Simulation summary

Compound & Space group & Functional & V/N [A^3/atom] \\
\hline
LaScGe$_2$O$_7$ & C2, No. 5 & HSE06 & 13.7 \\
(C$_5$H$_9$N$_2$)(HF$_2$) & P2$_1$/m, No. 11 & r2SCAN+rVV10 & 8.3 \\